the reaction SiClN(C(CH3)(NCH3))(CH3)* → SiN(C(CH3)(NCH3))(CH3)* + Cl* on Ni/Si-terminated NiSi(010) (axes b < a < c) | harmonic transition-state theory on rev-vdW-DF2 (remark: this method missed its lab check on barriers) | log10 of the forward rate constant in s⁻¹ (200 °C): 8.8 | log10 of the forward rate constant in s⁻¹ (300 °C): 9.7 | log10 of the forward rate constant in s⁻¹ (400 °C): 10.2 | log10 of the backward rate constant in s⁻¹ (300 °C, per site at unit coverages): 8.2
amorphous In-Ga-Zn oxide (In:Ga:Zn = 4:1:1), O atom (bonded to 3 In at 2.08 to 2.14 Å), defect-free, quenched sample 5 | LAK on r2SCAN geometries (remark: such values missed their lab check; a learned potential made the glass) | quadrupole coupling C_Q of ¹⁷O: 3.78 MHz